| crystal | space group | system | method | remark | result |
|---|---|---|---|---|---|
| polar o-Hf0.5Zr0.5O2 with 6.25% of the cations replaced by Al and 1.56% of the O sites left vacant as compensation | - | film orientation (111), biaxial strain -2%, one Hf15Zr15Al2O63 SQS, switching path: uniform, via Pbcm, oxygen through the cation planes | r2SCAN+rVV10 | the polar phase is strongly distorted | average volume per cation in the transition-state structure 31.89 Å3; calculated energy band gap (at the transition state) 3.82 eV |
| pristine Ru(0001) surface | - | reaction NMe2* → MeN=CH2* + H* (ligand's decomposition on a metal; following HNMe2 → NMe2* + H), 1.01 nm² slab cell | r2SCAN+rVV10 | - | TS bond length of the C–H bond that is cleaved 1.49 Å; νi(TS), lower bound 876 cm⁻¹ |
| bare Mo(110) | - | Sn atom (in C4H12N2Sn; bonded to 2 N, and to 4 Mo of the surface) of reacted Sn(NMe2)4 (split into C4H12N2Sn (on Mo) and 2 × C2H6N (on Mo)), coverage 0.89 per nm² | r2SCAN ΔSCF on r2SCAN+rVV10 geometries | its lab check passed, but had no case like this; its calibration, in a metal, may not carry over; other products may be lower | binding energy of the Sn 3d5/2 photoemission line (zero at the Fermi level, calibrated using one measured line) 485.16 eV |
| BCl_ads on rhodium (211) | - | - | rev-vdW-DF2 | this method missed its lab check | formation energy w.r.t. BH3(g) + HCl(g) + H2(g) -3.17 eV |
| aqueous cleavage of the Si-O bond of Si(OH)2-O in the ring Si(OH)2O(SiH2O)4 (a cluster model of SiO2) by H3PO4 | - | 1 M etchant, 3 more waters treated explicitly, associative channel | r2SCAN-D4/SMD//B3LYP-D4 | this method missed its lab check; the change with temperature is unreliable | log10 of the Eyring rate constant per bond (s⁻¹) at 80 °C and 1 M etchant 2.0; log10 of the Eyring rate constant per bond (s⁻¹) at 160 °C and 1 M etchant 2.0 |
| aqueous cleavage of the Si-Si bond of Si(OH)-Si at a corner of a ten-atom cage cut from silicon and capped with H, as on a (111) face (a cluster model of silicon) by water | - | pure water, 3 explicit water molecules added, via the associative pathway | LC-ωPBE-D3(BJ)/SMD//B3LYP-D4 | this method missed its lab check; in ωB97M-V/SMD it lies below a neighboring minimum, so is no barrier from that side | relative free energy of TS3 (2 H transfers, 25 °C, isolated reactants = 0) 115.6 kJ mol⁻¹ |
| the gas-phase silylation TaCl5 + Si2H6 → Ta(SiH3)Cl4 + SiH3Cl | - | - | r2SCAN-D4 on a saddle from the learned potential OrbMol-v2 | not checked against measurements; DFT didn't confirm this saddle | Eel(TS) − ΣE_el(isolated reactants) for the singlet path 120.2 kJ mol⁻¹ |
| In-Zn-O in the amorphous phase (In:Zn at. ratio 1:2) | - | In atom (bonded to 6 O; 3.22 Å from the defect) at interstitial H (charge -1; as H on metal; nearest metals Zn at 1.6 Å, In at 2.3 Å, In at 2.5 Å, Zn at 2.8 Å and In at 3.1 Å) | HSE06 on r2SCAN geometries | such values missed their lab check, which had only other elements; a learned potential made the glass; the structure isn't a minimum in HSE06; usually not the lowest form at this charge; includes a lasting rearrangement of the glass | QCC C_Q for In-115 223 MHz |
| diamond cubic silicon | Fd-3m, no. 227 | point defect S_Si, most favourable atomic arrangement for each defect charge | HSE06 hybrid DFT | - | hydrostatic strain-induced shift in formation energy for charge state q = +1 at ΔV/V = -1.5%, with EF at the valence band maximum -4 meV; hydrostatic strain-induced shift in formation energy for charge state q = +1 at ΔV/V = +1.5%, with EF at the valence band maximum 0 meV; change in defect formation energy at -2% biaxial strain in the (001) plane for charge state +1, with the Fermi level at the VBM 54 meV; change in defect formation energy at +2% biaxial strain in the (001) plane for charge state +1, with the Fermi level at the VBM 137 meV; formation energy relative to the unstrained crystal at -1% strain under [110] uniaxial stress, charge +1, Fermi energy at the valence band edge 64 meV; formation energy relative to the unstrained crystal at +1% strain under [110] uniaxial stress, charge +1, Fermi energy at the valence band edge 28 meV |
| zeta-niobium(V) oxide | - | point defect C_O, Wyckoff position 8f, coordinated by 2 Nb at 1.94 Å on average | HSE06 hybrid DFT | this charge state isn't settled | distance between C and its nearest neighbor Nb in the -2 charge state 1.84 Å; off-centre displacement of the C atom at charge -2 0.36 Å |
| a-Al2O3-coated a-InGaZn4O7 | - | Zn atom (bonded to 3 O at 1.97 to 2.09 Å and 1 C at 2.04 Å; bonded to the added C; 3.8 Å into the amorphous InGaZn4O7 from the interface) at C on O's site with added H (charge 0; spin moment 1 μB; 1.4 Å into the amorphous InGaZn4O7 from the interface) in a stack | PBEsol ΔSCF on HSE06 geometries | atoms' shifts narrowly missed their lab check; one small model of the interface; includes a wider rearrangement of the stack; a lower structure may be missing | initial-state component of the Zn 2p CLS vs. the same atom in the defect-free cell 0.46 eV; Zn 2p ΔBE, final-state part (with defect minus without, same atom) -0.38 eV |
| the gas-phase dissociation COCl2⁻ → ClCO + Cl⁻ | - | - | ωB97M-V//ωB97X-D3(BJ) | not checked against measurements | dissociation energy at 0 K 0.91 eV |
| zircon-type hafnium orthosilicate | - | point defect v_O, spin state with total moment 0 μB for defect charge +2 and 1 μB for defect charge +1 | HISS | one charge is never the lowest (negative U); such values missed their lab check | vertical transition energy for radiative electron capture, initial charge state +2 1.65 eV; vertical photoionization energy for electron emission from charge state +1 6.74 eV; vertical emission energy for radiative capture of a hole by the defect in charge state +1 1.46 eV; vertical photoionisation energy for hole release from charge state +2 6.56 eV |
| a-SiO2 slab with 4.1 surface OH per nm² | - | MoO2Cl2 adsorbed on a full inhibitor layer of pivalic acid (bound by tBuCOOH + OH* → C5H9O2* + H2O; 2.8 per nm²), at a gas pressure of 10 Pa, in a 1.45 nm² simulation cell | transition-state theory on optB88-vdW//r2SCAN+rVV10 | not checked against measurements; one patch of a glass that a learned potential made; the slab has a lower form; with estimated vibrations | log10 of the equilibrium fractional coverage of the molecular (non-dissociated) precursor state at 400 °C, ignoring its reactions -8.2 |
| cassiterite (stannic oxide) | - | nearest-neighbor Ta_Sn–N_O pair, charge 0, atom: N with 1 Ta at 1.89 Å and 2 Sn at 2.06 to 2.09 Å, part of the defect | r2SCAN meta-GGA | - | net Bader charge on N in the ground state -1.49 e |
| the gas-phase reaction NHCHCHNH → NHCHCHN + H | - | - | a collision-limit estimate on ωB97M(2)//PBE0-D3(BJ) with Lindemann falloff | not checked against measurements | log10 of the upper limit to the rate constant in s⁻¹ at 300 °C in 100 Pa of N2 -17.8 |
| low-density non-crystalline InGaZnO4 (mass density 4.75 g/cm³) | - | O atom (bonded to 2 In and 2 Zn; 3.75 Å from the defect) at interstitial H (charge -1; as a hydroxyl; nearest metals Ga at 2.4 Å, Zn at 2.6 Å, In at 2.8 Å, Zn at 3.3 Å and Zn at 3.4 Å) | HSE06 on r2SCAN geometries | such values missed their lab check; a learned potential made the glass; metals trap two of the electrons, and in HSE06 such forms are almost never as stable as charge +1; includes a lasting rearrangement of the glass | electric quadrupole coupling constant C_Q of the O-17 nucleus 1.61 MHz |
| amorphous TiN with one added Sn atom | - | initial guess: largest voids, structure relaxed, mean across sites | PBEsol on r2SCAN geometries | the same calculation in r2SCAN missed its lab check; a learned potential made the glass; the glass settled further at some sites; single hops understate the barrier to diffusion | lowest single-hop migration barrier 2.15 eV; dissolution energy at the saddle point of the lowest-barrier hop, relative to bulk Sn 3.17 eV |
| gas-phase electron-impact dissociative ionization TaCl5(NH3) + e⁻ → Cl⁺ + TaCl4(NH3) + 2e⁻ | - | - | r2SCAN-D4//ωB97X-D3(BJ) | not checked against measurements | 0 K thermochemical limit for the reaction 16.97 eV |
| gas-phase dissociation (SiMe2OMe)2O⁺ (rearranged) → CH3Si(O)(CH3)OCH3 + SiMe2(OMe)⁺ | - | parent molecule: 1,3-dimethoxytetramethyldisiloxane | ωB97M-V//ωB97X-D3(BJ) | not checked against measurements | dissociation energy at 0 K 3.41 eV |
| monoclinic zirconium dioxide | - | point defect Pb_Zr, most favourable atomic arrangement for each defect charge | HSEsol | the supercell may bias an open shell's anisotropy; not checked against measurements | linear strain dependence of the formation energy under in-plane biaxial tension on (001), defect charge +1, Fermi level pinned at the valence band edge -57 meV/%; strain sensitivity of the charged-state formation energy at the VBM, q = +1, uniaxial tensile stress along [100], signed per unit tensile strain -2 meV/% |
| free pair of neutral selenium and barium atoms | - | head-on approach along the lowest potential curve found, at the stated c.m. energy | scalar-relativistic r2SCAN | not checked against measurements | internuclear separation at closest approach for E = 1000 eV 0.683 Å; internuclear separation at closest approach for E = 3000 eV 0.4803 Å |
| gaseous SiCl3(OSiMe3) | - | name: trichloro(trimethylsiloxy)silane | B2GP-PLYP-D3(BJ)//ωB97X-D3(BJ) | not checked against measurements | ionisation energy (vertical) 10.64 eV; adiabatic ionization energy 9.57 eV; electron affinity (adiabatic) 0.30 eV; anion vertical electron detachment energy (VEDE) 2.61 eV |
| the gas-phase dissociative ionization e⁻ + HfCp2Br2 → HfCpBr2 + Cp⁺ + 2 e⁻ | - | - | ωB97M-V//ωB97X-D3(BJ) | not checked against measurements | 0 K thermochemical limit for the reaction 12.34 eV |
| nitrogen incorporated in place of oxygen in an amorphous oxide of In, Ga and Zn in the atomic ratio 1:3:2 | - | fourfold O site in the pristine host, with Ga at 1.82 Å and Zn at 1.99, 2.00 and 2.02 Å | DD-PBE0 | a learned potential made the glass; not checked against measurements, and a related check on crystals missed; a single hole may be bound too weakly; one site in one model | donor ionization energy (+1/0) 1.54 eV; trap depth Ec − Et (0/-1) 1.91 eV; trap level Et − Ev (+1/0) 2.37 eV; acceptor ionization energy (0/-1) 2.01 eV |
| scandium trialuminide | Pm-3m, no. 221 | Sc monovacancy at the SISF on (111), 1/3[-1-12] translation across the fault plane | r2SCAN meta-GGA | - | relaxation volume Ω_rel in the bulk-like region distant from the fault -6.4 Å3 |
| gaseous (cyclopentadienyl)trimethoxotitanium (TiCp(OMe)3) | - | Ti atom (bonded to 3 O and 5 C), gas phase, single molecule | HSE06 ΔSCF on r2SCAN+rVV10 geometries | less sure for a transition metal in a compound | Ti 2p3/2 binding energy shift relative to Ti bonded to 4 Cl in gas-phase TiCl4 -2.78 eV |
| Ta(N(CH3)2)3(NH3) adsorbed on N-terminated ε-TaN(10-11) | - | - | optB88-vdW//rev-vdW-DF2 | the same calculation in rev-vdW-DF2 missed its lab check | formation energy ΔEf with respect to solid tantalum and gaseous CH4, NH3 and H2 0.57 eV |
| SiGe (F-43m) with Ga on 1.56% of the Ge sites (3.7×10²⁰ cm⁻³) | - | ordered alloy, periodic array of neutral dopants, at the undoped r2SCAN lattice, no spin-orbit coupling | TASK on r2SCAN geometries | not checked against measurements | band velocity at EF normalised to the undoped value after correction for band folding by the dopant array 0.99; retained spectral weight (unfolded band, Fermi surface) 95 %; Ga-projected weight of the band at EF 2.7 %; projected weight of the undoped band on the atom to be replaced, at the Fermi surface 1.0 % |
| one N atom replacing one O atom in amorphous In-Zn oxide (In:Zn atomic ratio 2:1) | - | at an O site with original In–O bond lengths of 2.10, 2.18, 2.26 and 2.26 Å | HSE06 hybrid DFT | a learned potential made the glass; not checked against measurements, and a related check on crystals missed; one site in one model | trap level Et − Ev (+1/-1) 1.80 eV |
| the gas-phase dissociative electron attachment e⁻ + VMe3 → VMe2 + CH3⁻ | - | - | PBE0-D3(BJ)//ωB97X-D3(BJ) | not checked against measurements | 0 K thermochemical limit for the reaction 2.31 eV |
| the reaction CH3CNCH2* → CH2CNCH2* + H* on Al-terminated θ-CuAl2(001) | - | - | r2SCAN+rVV10//rev-vdW-DF2 | the same calculation in rev-vdW-DF2 missed its lab check | forward barrier Ea,fwd, referenced to the adsorbed reactant 1.34 eV |